Calculated properties

Q: What does ωB97M-V/C-PCM//B3LYP-D4 give for the aqueous cleavage of the Si-O bond of SiH3-OSiH3 (a cluster model of hydrogen silsesquioxane) by OH⁻ (3 further explicit waters, etchant at 1 mol/L, associative path) (remark: this method missed its lab check; rough, as its top isn't a saddle)?
A: The Gibbs energy barrier at 25 °C (largest rise from the reactants or any minimum reached first) is 42.5 kJ/mol and the log10 of the Eyring rate per bond in s⁻¹ (25 °C, 1 mol/L of etchant) is 5.4.

Task: estimate the rev-vdW-DF2 on r2SCAN+rVV10 geometries result for the reaction Si-O + HF → Si-F + H-O of one molecule with one Si-O bond in SiO2 (amorphous) (at one 1.63 Å bond picked for a low transition state, with the attacked Si bonded to 4 O, and the leaving O to 2 Si at an angle of 125° to the bond) (remark: barely checked against measurements; a learned potential made the glass; probably about 0.2 eV too low, to judge by coupled cluster on molecules).
Answer: transition-state energy (relative to the free gas and the empty glass) 0.49 eV and activation barrier (from the molecule's lowest state beside the bond) 0.84 eV

Q: What does RPBE//rev-vdW-DF2 give for CH3NH* → CH3* + NH* on Si-terminated C54-TiSi2(111) (remark: not checked against measurements)?
A: The reaction energy (each species adsorbed separately) is -0.17 eV.

Q: What does PBEsol give for vacancy-compensated Sc-doped Pca2₁ ZrO2, Sc on 6.25% of cation sites and vacancies on 1.56% of O sites (clamped to the polar phase's (111) plane at -1% biaxial strain, in its own lowest orientation, one quasi-random Zr30Sc2O63 cell) (remark: not checked against measurements)?
A: The energy relative to the polar Pca21 film is -0.7 meV per formula unit.